DFT results

1. NaBN2H6 [P21/c]: r²SCAN E_form -0.26 eV per atom
2. Na2(HPO3F)2·5H2O [C2/c]: r2SCAN+rVV10 E_form -1.65 eV per atom